First-principles data

According to rev-vdW-DF2//r²SCAN+rVV10, the reaction HfCl4 → HfCl3* + Cl* at a full inhibitor layer of diethyl disulfide (bound by Et2S2 → 2 C2H5S*; 2.5 per nm²), less one molecule per cell, on bare Ru(0001) (1.57 nm² cell) (remark: not checked against measurements; from a constrained structure, not a true saddle; the inhibitors move aside, over an unknown barrier) has a transition-state energy relative to the separated reactants of -2.39 eV, an activation energy from the adsorbed state of 0.25 eV and an inhibitor-induced shift in transition-state energy (inhibited minus uninhibited surface, each at its best site) of -0.07 eV.